## carbon substituting for oxygen together with added hydrogen near the amorphous HfO$_{2}$/amorphous InGaZn$_{4}$O$_{7}$ interface, 0.2 Å from interface 1 on the amorphous HfO$_{2}$ side
r²SCAN results
remark: one site in one model; one charge is only metastable; the glass itself may hold the carrier; the passivant doesn't stay bonded at the defect; includes a wider rearrangement of the stack; its depth differs with its charge; the same calculation in HSE06 missed its lab check
ε(+1/-1) − E$_{VBM}$, a-InGaZn$_{4}$O$_{7}$: 2.07 eV

## interstitial gallium near the interface between amorphous Al$_{2}$O$_{3}$ and the underlying amorphous InGaZn$_{4}$O$_{7}$, interface 1, 0.2 Å into a-Al$_{2}$O$_{3}$, charge +3: bonded to 4 O, charge +1: bonded to 3 O + 2 Zn
HISS results
remark: one site in one model; includes a wider rearrangement of the stack; the defect moves or rebonds away from this site; not converged with the cell's size; its depth differs with its charge; the same calculation in HSE06 missed its lab check
ε(+3/+1) − E$_{VBM}$, a-InGaZn$_{4}$O$_{7}$: 3.02 eV